When the S_{Cl} defect (4-fold site) in monoclinic rubidium tetrachloroaurate (space group C2/c) (substituted fraction x = 1/24) is calculated with TM, the net spin moment of the cell is 1 μB and the largest spin moment on one atom is 0.515 μB.

When the As_{Se} defect (site 2 of 4) in triclinic TlSbSe2 (space group P1) (substituted fraction x = 1/24) is calculated with r2SCAN, the net spin moment of the cell is 1 μB and the largest spin moment on one atom is 0.382 μB.

We ran AM05 on the Sr_{La} defect (7-fold site) in monoclinic lanthanum oxyorthosilicate (substituted fraction x = 1/8) and found that its net spin moment of the cell is 1 μB and its largest spin moment on one atom is 0.560 μB.

We ran PBEsol on the Co_{Ni} defect in O1-nickel dioxide (substituted fraction x = 1/18) and found that its net spin moment of the cell is 1 μB and its largest spin moment on one atom is 0.702 μB.

We ran LDA on Pd substituting for Cu in Cu2B2S3Se (space group C2) (1 in 8) (remark: doubtful) and found that its net spin moment of the cell is 0.001 μB and its largest spin moment on one atom is 0.000 μB.

When the neutral V_{Rb} defect in monoclinic RbGeBr2I (space group P21/m) (cell size N_atoms = 30) is calculated with r2SCAN, the net spin moment of the cell is 1 μB and the largest spin moment on one atom is 0.152 μB.

When the Li_{Ni} defect in rhombohedral CdNiC2O6 (space group R-3) (substituted fraction x = 1/7) is calculated with r2SCAN, the net spin moment of the cell is 11 μB and the largest spin moment on one atom is 1.652 μB.

When the Ni_{Au} defect in cubic SrAu4Sn (space group F-43m) (substituted fraction x = 1/16) is calculated with PBEsol+SOC (remark: doubtful), the net spin moment of the cell is 0.468 μB, the largest spin moment on one atom is 0.135 μB and the largest orbital moment on one atom, in size is 0.017 μB.

When the neutral Li_{Ti} defect in monoclinic lithium metatitanate (space group C2/c) (cell size N_atoms = 36) is calculated with r2SCAN, the net spin moment of the cell is 3 μB and the largest spin moment on one atom is 0.558 μB.

When the neutral P_{i} defect in triclinic InGaAlP3 (space group P1) (cell size N_atoms = 24) is calculated with r2SCAN (remark: doubtful: the moment doesn't fit the electron count, so bands are partly filled on this k-mesh), the net spin moment of the cell is 0.777 μB and the largest spin moment on one atom is 0.146 μB.

We ran r2SCAN+rVV10 on Pt substituting for Ga in zinc-blende GaN (space group F-43m) (1 in 27) and found that its net spin moment of the cell is 3 μB and its largest spin moment on one atom is 1.125 μB.

We ran PBEsol on the H_{O} defect in ceria (CeO2) (substituted fraction x = 1/32) and found that its net spin moment of the cell is 0.998 μB and its largest spin moment on one atom is 0.070 μB.

When Cl substituting for O (site 3 of 5) in Pb2ScTaO6 (space group Pmm2) (16.7% Cl) is calculated with rSCAN, the net spin moment of the cell is 0.907 μB and the largest spin moment on one atom is 0.111 μB.

We ran mBJ on the Cr_{Fe} defect in cubic ZrFeZn4 (space group F-43m) (substituted fraction x = 1/4) (remark: doubtful: the moment doesn't fit the electron count, so bands are partly filled on this k-mesh) and found that its net spin moment of the cell is 2.576 μB and its largest spin moment on one atom is 2.117 μB.

When the Cl_{Se} defect (site 2 of 3) in trigonal ordered In0.25Ga0.75Te0.25Se0.75 (space group P3m1) (substituted fraction x = 1/12) is calculated with BEEF-vdW (remark: doubtful: the moment doesn't fit the electron count, so bands are partly filled on this k-mesh), the net spin moment of the cell is 0.556 μB and the largest spin moment on one atom is 0.052 μB.

We ran SCAN+rVV10 on a neutral Sn vacancy (next to 4 Si) in Sn3GeSi2 (space group I-4m2) (30-atom cell) (remark: doubtful) and found that its net spin moment of the cell is 0.273 μB and its largest spin moment on one atom is 0.113 μB.

We ran SOGGA on the neutral V_{Se} defect (site 3 of 5) in orthorhombic ordered Sn0.125Ge0.875Se0.875Te0.125 (space group Pmm2) (cell size N_atoms = 32) and found that its net spin moment of the cell is 0.000 μB and its largest spin moment on one atom is 0.000 μB.

When the Rh_{Mg} defect in cubic magnesium peroxide (space group Pa-3) (substituted fraction x = 1/8) is calculated with EV93, the net spin moment of the cell is 0.999 μB and the largest spin moment on one atom is 0.519 μB.

When the Mn_{Ag} defect in chalcopyrite silver indium telluride (substituted fraction x = 1/8) is calculated with r2SCAN+rVV10 (remark: doubtful: the moment doesn't fit the electron count, so bands are partly filled on this k-mesh), the net spin moment of the cell is 4.191 μB and the largest spin moment on one atom is 4.318 μB.

We ran N12 on Ir substituting for Sn in SnS2 (space group I41/amd) (1 in 8) (remark: doubtful) and found that its net spin moment of the cell is 0.333 μB and its largest spin moment on one atom is 0.112 μB.

When the Zr_{Sc} defect in cubic Fr2RbScF6 (space group Fm-3m) (substituted fraction x = 1/4) is calculated with r2SCAN, the net spin moment of the cell is 0.913 μB and the largest spin moment on one atom is 0.625 μB.

When the Ag_{Hg} defect in rhombohedral ordered Rb0.5Na0.5HgBr3 (space group R-3) (substituted fraction x = 1/8) is calculated with PBEsol+D3(BJ), the net spin moment of the cell is 0.998 μB and the largest spin moment on one atom is 0.273 μB.

When a neutral Al interstitial in Al8PAs5Sb2 (space group Pm) (48-atom cell) is calculated with LAK (remark: doubtful), the net spin moment of the cell is 0.250 μB and the largest spin moment on one atom is 0.011 μB.

When the P_{O} defect (6-fold site) in cubic Sr6ZrO8 (space group Fm-3m) (with 12.5% phosphorus) is calculated with MVS, the net spin moment of the cell is 0.997 μB and the largest spin moment on one atom is 0.324 μB.